DFT results

We ran LAK on r²SCAN geometries on an O atom (bonded to 2 In, 1 Ga and 1 Zn; 2.84 Å from the defect) at an O vacancy (charge 0; the missing O was bonded to 3 In and 1 Zn; nearest metals Zn at 1.7 Å, In at 1.8 Å, In at 2.6 Å, In at 3.1 Å and In at 3.3 Å) in amorphous InGaZnO4 (cooled at 3 K/ps) (remark: such values missed their lab check; a learned potential made the glass) and found that its C_Q(¹⁷O) is -2.94 MHz.